Computed values

gas-phase reaction BMe2(OH) → BMe2 + OH; ωB97M(2)//PBE0-D3(BJ) (remark: not checked against measurements); enthalpy of bond dissociation at 298 K: 627.2 kJ/mol
the gas-phase reaction Ru(MeCp)(dmpd) → Ru(MeCp) + dmpd, dmpd: 2,4-dimethylpentadienyl; r2SCAN-D4//PBE0-D3(BJ) (remark: not checked against measurements); enthalpy of bond dissociation at 298 K: 496.3 kJ/mol
gas-phase reaction GaCl2I → GaCl2 + I; ωB97M-V//PBE0-D3(BJ) (remark: not checked against measurements); enthalpy of bond dissociation at 298 K: 267.9 kJ/mol; ΔGr at 298 K and 1 bar: 229 kJ/mol; ΔGr at 500 K and 1 bar: 202 kJ/mol; ΔGr at 700 K and 1 bar: 174 kJ/mol
gas-phase reaction Zr(NEtMe)(OMe)3 → Zr(NEtMe)(OMe)2 + OMe; ωB97M(2)//PBE0-D3(BJ) (remark: not checked against measurements); enthalpy of bond dissociation at 298 K: 467.6 kJ/mol
gas-phase reaction SnCl3(hmds) → SnCl3 + hmds, hmds: bis(trimethylsilyl)amido; ωB97M-V//PBE0-D3(BJ) (remark: not checked against measurements); enthalpy of bond dissociation at 298 K: 330.4 kJ/mol; ΔGr at 298 K and 1 bar: 265 kJ/mol; ΔGr at 500 K and 1 bar: 220 kJ/mol; ΔGr at 700 K and 1 bar: 175 kJ/mol
the gas-phase reaction GeMe3(SMe) → GeMe3 + SMe; CCSD(T)//PBE0-D3(BJ) (remark: not checked against measurements); enthalpy of bond dissociation at 298 K: 330.5 kJ/mol
gas-phase reaction GeEt → Ge + Et; ωB97M(2)//PBE0-D3(BJ); enthalpy of bond dissociation at 298 K: 231.4 kJ/mol
gas-phase reaction Mo(tBu)F5 → MoF5 + tBu; ωB97M-V//PBE0-D3(BJ) (remark: unsure, as CCSD(T) disagrees); enthalpy of bond dissociation at 298 K: 88.4 kJ/mol; ΔGr at 298 K and 1 bar: 25 kJ/mol; ΔGr at 500 K and 1 bar: -18 kJ/mol; ΔGr at 700 K and 1 bar: -59 kJ/mol
the gas-phase reaction InMe3(NH3) → InMe3 + NH3; ωB97M(2)//PBE0-D3(BJ) (remark: this method missed its lab check); enthalpy of bond dissociation at 298 K: 62.1 kJ/mol
gas-phase reaction BF3(CO) → BF3 + CO; ωB97M-V//PBE0-D3(BJ) (remark: this method missed its lab check; a ligand is only loosely held); enthalpy of bond dissociation at 298 K: 7.9 kJ/mol; ΔGr at 298 K and 1 bar: -24 kJ/mol; ΔGr at 500 K and 1 bar: -48 kJ/mol; ΔGr at 700 K and 1 bar: -72 kJ/mol
the gas-phase reaction Mo(C2H4)(CO)5 → Mo(CO)5 + C2H4; ωB97M(2)//PBE0-D3(BJ) (remark: this method missed its lab check); enthalpy of bond dissociation at 298 K: 128.7 kJ/mol
gas-phase reaction Zr(OH)3 → Zr(OH)2 + OH; ωB97M(2)//PBE0-D3(BJ) (remark: not checked against measurements; a ground state's spin is unsure); enthalpy of bond dissociation at 298 K: 559.0 kJ/mol
gas-phase reaction Ga(vinyl)Cl2 → GaCl2 + vinyl; ωB97M(2)//PBE0-D3(BJ) (remark: not checked against measurements); enthalpy of bond dissociation at 298 K: 354.3 kJ/mol
gas-phase reaction Sn(OH)3 → Sn(OH)2 + OH; CCSD(T)//PBE0-D3(BJ) (remark: not checked against measurements); enthalpy of bond dissociation at 298 K: 165.7 kJ/mol
gas-phase reaction TiH(OMe)3 → Ti(OMe)3 + H; PBE0-D3(BJ) (remark: not checked against measurements); enthalpy of bond dissociation at 298 K: 239.1 kJ/mol; entropy of reaction at 298 K and 1 bar: 150 J/(mol K)
the gas-phase reaction TiCl3(NEt2) → TiCl3 + NEt2; ωB97M-V//PBE0-D3(BJ) (remark: not checked against measurements; unsure, as CCSD(T) disagrees); enthalpy of bond dissociation at 298 K: 279.7 kJ/mol; ΔGr at 298 K and 1 bar: 226 kJ/mol; ΔGr at 500 K and 1 bar: 188 kJ/mol; ΔGr at 700 K and 1 bar: 151 kJ/mol
gas-phase reaction TaCl4(OtBu) → TaCl4 + OtBu; CCSD(T)//PBE0-D3(BJ) (remark: not checked against measurements); enthalpy of bond dissociation at 298 K: 420.7 kJ/mol
the gas-phase reaction TaFCl4 → TaCl4 + F; PBE0-D3(BJ); enthalpy of bond dissociation at 298 K: 504.3 kJ/mol; entropy of reaction at 298 K and 1 bar: 145 J/(mol K)
gas-phase reaction SnCl3(OCH2CF3) → SnCl3 + OCH2CF3; r2SCAN-D4//PBE0-D3(BJ) (remark: not checked against measurements); enthalpy of bond dissociation at 298 K: 281.8 kJ/mol
gas-phase reaction ZrCl4 → ZrCl3 + Cl; ωB97M(2)//PBE0-D3(BJ) (remark: not checked against measurements); enthalpy of bond dissociation at 298 K: 473.0 kJ/mol
gas-phase reaction AsMe2(NEtMe) → AsMe2 + NEtMe; r2SCAN-D4//PBE0-D3(BJ) (remark: not checked against measurements); enthalpy of bond dissociation at 298 K: 209.8 kJ/mol
gas-phase reaction ScPh3 → ScPh2 + Ph; r2SCAN-D4//PBE0-D3(BJ) (remark: not checked against measurements); enthalpy of bond dissociation at 298 K: 325.8 kJ/mol
the gas-phase reaction LaCl2I → LaCl2 + I; PBE0-D3(BJ) (remark: not checked against measurements); enthalpy of bond dissociation at 298 K: 373.6 kJ/mol; entropy of reaction at 298 K and 1 bar: 118 J/(mol K)
the gas-phase reaction LuBr3 → LuBr2 + Br; ωB97M-V//PBE0-D3(BJ) (remark: not checked against measurements); enthalpy of bond dissociation at 298 K: 437.1 kJ/mol; ΔGr at 298 K and 1 bar: 396 kJ/mol; ΔGr at 500 K and 1 bar: 366 kJ/mol; ΔGr at 700 K and 1 bar: 336 kJ/mol
gas-phase reaction Cd(NH2)2 → Cd(NH2) + NH2; ωB97M(2)//PBE0-D3(BJ) (remark: not checked against measurements); enthalpy of bond dissociation at 298 K: 294.2 kJ/mol
gas-phase reaction P(OSiMe3)3 → P(OSiMe3)2 + OSiMe3; ωB97M(2)//PBE0-D3(BJ) (remark: not checked against measurements); enthalpy of bond dissociation at 298 K: 460.4 kJ/mol
the gas-phase reaction NbCl5(OMe2) → NbCl5 + Me2O; r2SCAN-D4//PBE0-D3(BJ) (remark: not checked against measurements); enthalpy of bond dissociation at 298 K: 68.5 kJ/mol
gas-phase reaction BCl2 → BCl + Cl; ωB97M(2)//PBE0-D3(BJ) (remark: not checked against measurements); enthalpy of bond dissociation at 298 K: 337.0 kJ/mol
gas-phase reaction AsH2(tBu) → AsH(tBu) + H; PBE0-D3(BJ); enthalpy of bond dissociation at 298 K: 298.9 kJ/mol; entropy of reaction at 298 K and 1 bar: 119 J/(mol K)
gas-phase reaction GeCl(NH2)3 → Ge(NH2)3 + Cl; PBE0-D3(BJ); enthalpy of bond dissociation at 298 K: 409.2 kJ/mol; entropy of reaction at 298 K and 1 bar: 132 J/(mol K)
the gas-phase reaction SiF3(Me-amd) → SiF2(Me-amd) + F, Me-amd: N,N'-dimethylacetamidinato; ωB97M-V//PBE0-D3(BJ); enthalpy of bond dissociation at 298 K: 676.0 kJ/mol; ΔGr at 298 K and 1 bar: 629 kJ/mol; ΔGr at 500 K and 1 bar: 597 kJ/mol; ΔGr at 700 K and 1 bar: 566 kJ/mol
the gas-phase reaction MnCp(C2Me2)(CO)2 → MnCp(C2Me2)(CO) + CO, C2Me2: 2-butyne; ωB97M-V//PBE0-D3(BJ) (remark: this method missed its lab check; unsure, as CCSD(T) disagrees; a ground state's spin is unsure); enthalpy of bond dissociation at 298 K: 105.2 kJ/mol; ΔGr at 298 K and 1 bar: 50 kJ/mol; ΔGr at 500 K and 1 bar: 13 kJ/mol; ΔGr at 700 K and 1 bar: -25 kJ/mol